Calculated properties

compound; space group; case; theory; remark; result
Cu₂DyGe₂(001) slab; I4/mmm; terminated by Dy over Ge and, on the other side, terminated by Ge over 2 Cu; r2SCAN meta-GGA; -; "mean surface energy 1.58 J/m²; mean tensile surface stress averaged over directions -0.4 N/m"
Sc₂GeTe₄(401̄) slab; C2/m; terminated by half a plane of Ge over Te; r²SCAN+rVV10; -; surface energy 0.37 J/m²
CuSrSeF; P4/nmm; N replacing Se, defect formation energy minimized over growth conditions; r²SCAN with HSE06 band edges; -; formation energy with Fermi level at valence band top (charge -1) 4.96 eV
ThBaBr₆; Pmma; vacant Br site, defect at 2f (0.25, 0.5, 0.04), synthesis conditions under which it forms most readily; r²SCAN+rVV10 with HSE06 band edges; further charges may be stable; "formation energy with Fermi level at valence band top (charge +1) -2.68 eV; formation energy with Fermi level at valence band top (charge 0) 0.54 eV"